Calculated properties

- MoO2I2* → MoO2I* + I* on Mo(110) precovered with 14.3 Zn/nm², 1.12 nm² cell: r2SCAN+rVV10//rev-vdW-DF2 (remark: the same calculation in rev-vdW-DF2 missed its lab check on clean surfaces' barriers; an adsorbed state may be short-lived; it may split as it lands) activation barrier relative to the adsorbed reactant 0.03 eV
- hydroxylated α-Al2O3(0001), with 15.3 bridging OH per nm², band of the symmetric C-H stretch of CH3 bonded to Si (2 modes per cell) at the reacting site after the step O-H* + O-SiMe2(NMe2)* → (O)2SiMe2* + HNMe2 (earlier: SiMe2(NMe2)2 binds at O-H and loses NMe2 as HNMe2), 1.4 nm² cell: GGA-PBEsol (remark: the product may have lower forms) d_avg of the bonds involved in the stretching mode 1.104 Å
- the reaction Si3H8* → SiH3SiH2* + SiH3* on Ni/Si-terminated NiSi(111) precovered with 6.9 Cl per nm², 1.16 nm² cell: rev-vdW-DF2 (remark: this method missed its lab check on clean surfaces' barriers) activation energy of the reverse reaction from the separately adsorbed products 2.63 eV, apparent activation energy relative to the gas-phase reactant 1.37 eV
- (101)-oriented alpha-cristobalite SiO2 with 4.9 Q3 Si-OH surface sites per nm², band of the symmetric N-C stretch of CH3 bonded to N (2 modes per cell) at the reacting site after the step O-H* + Mo(NMe2)4 → O-Mo(NMe2)3* + HNMe2, 1.6 nm² cell: rev-vdW-DF2 (remark: such values missed their lab check in r2SCAN+rVV10; the product may have lower forms) intensity-weighted mean harmonic frequency 898 cm-1
- amorphous Hf2Si2O5N2, reaction Hf-N + H2 → Hf-H + H-N of one molecule with one Hf-N bond, at one 2.05 Å bond picked for a low transition state, with the attacked Hf bonded to 4 O and 1 N, and the leaving N to 1 Si and 2 Hf at angles of 99° and 122° to the bond, before the molecule comes: r2SCAN+rVV10 (remark: a learned potential made the glass) net atomic charge on the attacked Hf (Bader) 2.61 e, partial charge (Bader) on the leaving N -1.95 e
- slab model of the monoclinic HfO2 (110) surface (P21/c, free-standing, 8 cation layers), with 3 HCl taken up on each face per 38 Å² cell: r2SCAN+rVV10 (remark: not checked against measurements) relative energy ΔE taking the bulk m-phase (P21/c) and isolated HCl at 0 K as zero -52.4 meV per cation
- interstitial-type C defect near the boundary of non-crystalline Al2O3 on non-crystalline InGaZn4O7, 1.8 Å into the amorphous InGaZn4O7 from interface 1, bonded to 3 O at charge +4, bonded to 1 O + 2 Zn at charge 0: HSE (remark: one site in one model; one charge is only metastable; the glass itself may hold the carrier; not converged with the cell's size; its depth differs with its charge; this method missed its lab check) Et − Ev (+4/+3), a-InGaZn4O7 3.23 eV, CTL (+4/+3) depth below the a-InGaZn4O7 CBM -0.76 eV, Et − Ev (+4/+3), a-Al2O3 3.04 eV, CTL (+4/+3) depth below the a-Al2O3 CBM 2.40 eV
- C-type Y2O3, complex formed by a vacant yttrium site and zirconium incorporated on the yttrium sublattice (Va_Y–Zr_Y), charge -1, spin 1/2, on the Y site with 6 O at a mean 2.28 Å and the Y site with 6 O at a mean 2.28 Å, about C1 symmetry, nucleus: Y with 6 O at 2.23 to 2.32 Å, 2.3 Å from the atom with the most spin: HSE (remark: this charge is never the stable one; the isotropic part lacks core polarization) ⁸⁹Y hyperfine A-tensor eigenvalue of smallest magnitude 5.69 MHz, intermediate-magnitude principal value of the ⁸⁹Y hyperfine tensor 6.80 MHz, ⁸⁹Y hyperfine A-tensor eigenvalue of largest magnitude 7.11 MHz
- (001)-(2×1) surface of Si with a Ge surface layer one atom thick, clean away from the reaction site, reaction SiH2Cl* → SiHCl* + H* (decomposition of an adsorbed fragment; the group's H moves to a surface Ge atom that is two bonds from its site) at the two atoms of one dimer (Ge-SiH2Cl and Ge-Cl), 2.36 nm² cell: r2SCAN+rVV10 (remark: not checked against measurements; the reference surface relaxed to a lower form) energy of the products relative to the reactants 0.91 eV, reaction energy to the product at the most stable site found -0.31 eV
- third transition state in the aqueous oxidation of the Si-Si bond of SiHF2-SiH3 (a cluster model of silicon) by ClO⁻, 3 further explicit waters, etchant at 1 mol/L, multistep oxidation; at this point: Si-O forms, Si-Si breaks and O-Cl breaks: B3LYP-D4/C-PCM length of the Si–Si bond to the leaving group 2.446 Å, modulus of the imaginary frequency ωi 345 cm-1
- gallium aluminum phosphide Ga3AlP4 [P-43m], erbium incorporated on the aluminum sublattice (Er_Al), an ordered alloy: r²SCAN erbium Bader net charge at a total defect charge of 0 1.74 e
- BN [F-43m], Mg on B's site next to Mg on B's site, charge 0, spin 1, about C2v symmetry, nucleus: N with 3 B at 1.50 to 1.51 Å and 1 Mg at 1.81 Å, 3.05 Å from the atom with the most spin, mean of 4 alike: r2SCAN on HSE06 geometries (remark: probably depends on the cell's size; in a test radical the isotropic part was over 25% off the all-electron value) ¹⁴N isotropic hyperfine coupling constant 2.07 MHz, ¹⁴N anisotropic hyperfine constant b (A∥ = a + 2b) 1.93 MHz
- 4H-SiC [P63mc], vanadium (V, which isn't a vacancy) on Si's site next to interstitial C, 4H polytype, charge 0, spin 1/2, on the quasi-cubic site of Si, about Cs symmetry, nucleus: C with 1 C at 1.34 Å, 2 Si at 1.85 Å and 1 V at 2.04 Å, 2.04 Å from the atom with the most spin: HSE ¹³C Fermi contact term a -22.4 MHz, dipolar part of the ¹³C hyperfine interaction, (A∥ − A_iso)/2 7.90 MHz, Voronoi atomic spin population ρ 0.027 electrons, local s-channel spin population (PAW-sphere projection) -0.003 electrons, Np↑ − Np↓ in the atom's PAW sphere 0.012 electrons
- wurtzite GaN [P63mc], Cd on Ga's site next to In on Ga's site, charge +1, spin 1, about C1 symmetry, nucleus: Cd with 4 N at 2.11 to 2.20 Å, part of the defect, 2.19 Å from the atom with the most spin: DD-PBE0 on HSE06 geometries Voronoi atomic spin population ρ 0.071 electrons
- magnesium oxide MgO, complex formed by titanium incorporated on the magnesium sublattice and aluminum incorporated on the magnesium sublattice (Ti_Mg–Al_Mg), charge +1, spin 1, about C2v symmetry, nucleus: Al with 6 O at 1.95 to 1.97 Å, part of the defect, 3.0 Å from the atom with the most spin: PBEsol on HSE06 geometries (remark: the isotropic part lacks core polarization) isotropic hyperfine parameter a for ²⁷Al 27.4 MHz, b(²⁷Al) = (A∥ − A_iso)/2 0.61 MHz
- amorphous La2O3, reaction La-O + NH3 → La-NH2 + H-O of one molecule with one La-O bond, mean over 3 typical bonds: r2SCAN on r2SCAN+rVV10 geometries (remark: barely checked against measurements; a learned potential made the glass; probably about 0.2 eV too low, to judge by coupled cluster on molecules; the search is unsure in glasses with a metal; at some sites the attacked bond doesn't fully break; at some sites a higher saddle may lie on the way; at some sites it includes a lasting rearrangement of the glass) TS energy (relative to the isolated molecule and bare glass) 1.29 eV
- OH2 on Se's site in free-standing monolayer 2H-WSe2: r2SCAN+rVV10 (remark: the same atoms are lower as another defect; such values missed their lab check) transition level ε(+1/0) measured from the VBM 0.27 eV, transition level ε(+1/0) measured down from the CBM 1.43 eV, position of the +1/0 defect transition level relative to E_vac -5.07 eV
- reaction Co(CH3C(O)CHC(CH2)O)(acac)2* → Co(acac)2* + CH3C(O)CHC(CH2)O* on Al/Co-terminated CoAl(110), acac: acetylacetonate: harmonic transition-state theory on RPBE//rev-vdW-DF2 (remark: the program warned about an electronic state; close to its periodic image, so may depend on the cell's size; no saddle was found on the path) log10 kb (s⁻¹ per site, unit coverages) at 300 °C 0.8
- the fourth transition state in the aqueous cleavage of the Si-O bond of SiF3-OTi(OH)3 (a cluster model of a silicate of Ti) by OH⁻, 3 further explicit waters, etchant at 1 mol/L, associative path; at this point: Si-O breaks: B3LYP-D4/C-PCM d(Si–O) for the bond to the leaving group 2.721 Å, modulus of the imaginary frequency ωi 49 cm-1
- zinc-blende GaP [F-43m], Cd on Ga's site next to a vacancy of Ga, charge -2, atom: P with 2 Ga at 2.39 to 2.40 Å, 1 P at 2.45 Å and 1 Cd at 2.76 Å, 1.7 Å from the defect: r2SCAN ΔSCF (remark: such values missed their lab check, which had only other elements; one k-point can split like atoms by about 0.3 eV; less sure, as charge may have moved towards the hole) P 2p binding energy shift with respect to the pristine bulk -0.38 eV, screening contribution to the P 2p binding-energy shift with respect to the pristine crystal -0.31 eV
- In-Ga-Zn oxide (amorphous, 1:4:1 metal atomic ratio), O atom (bonded to 3 Ga at 1.84 to 1.96 Å), defect-free, quenched sample 5: r²SCAN (remark: such values missed their lab check; a learned potential made the glass) ¹⁷O C_Q 4.79 MHz, electric field gradient asymmetry parameter 0.74
- gaseous PhPO3H2, name: phenylphosphonic acid: CCSD(T)//ωB97X-D3(BJ) vertical ionisation energy (VIE) 9.68 eV
- In-Ga-Zn oxide (amorphous, 3:1:1 metal atomic ratio), In atom (bonded to 6 O; 3.71 Å from the defect) (the lower in coupling of 2 such) at an O vacancy holding one H (charge -1; as H on metal; the missing O was bonded to 2 In, 1 Ga and 1 Zn; nearest metals Zn at 2.0 Å, Ga at 2.1 Å, In at 2.3 Å, In at 2.5 Å and In at 3.2 Å): LAK on r2SCAN geometries (remark: such values missed their lab check, which had only other elements; a learned potential made the glass; it may ionize in a larger cell; metals trap two of the electrons, and in HSE06 such forms are almost never as stable as charge +1) nuclear quadrupole interaction constant C_Q(¹¹⁵In) -93 MHz
- N diffusion along the coincidence interface of Rh(111) with β-Si3N4(0001), matched at 25:3 surface cells, rotated by 30°, Si3N4 strained by 2% and 2%: r²SCAN (remark: this method missed its lab check; an idealized interface) relative energy of substitutional N, referenced to the most stable N state there 0.99 eV, energy penalty for interstitial occupancy by N relative to its most stable state there 0.00 eV